Simulation summary

When N_O-Zr_Hf in monoclinic HfO2 in P2_1/c (charge 0, spin 1/2, on the O site with 3 Hf at a mean 2.08 Å, about C1 symmetry, nucleus: Hf with 6 O at 2.06 to 2.26 Å and 1 N at 2.11 Å, 2.11 Å from the atom with the most spin) is calculated with DFT-HSE06 (remark: this charge is never the stable one; the isotropic part lacks core polarization), the A_iso(¹⁷⁷Hf) is -22.4 MHz and the dipolar ¹⁷⁷Hf hyperfine coupling constant T (A∥ = a_iso + 2T) is 1.65 MHz.

When W on Hf's site next to a vacancy of O in HfZrO4 in Pc (polar orthorhombic phase, Hf and Zr in alternate (001) planes, charge 0, spin 1, on the O site with 2 Hf and 2 Zr at a mean 2.19 Å, about C1 symmetry, nucleus: Hf with 7 O at 2.05 to 2.25 Å, 3.49 Å from the atom with the most spin) is calculated with PBEsol on HSE06 geometries (remark: hardly checked against measurements for such a metal; the isotropic part lacks core polarization), the A_iso(¹⁷⁷Hf) is 8.20 MHz and the dipolar ¹⁷⁷Hf hyperfine coupling constant T (A∥ = a_iso + 2T) is 0.47 MHz.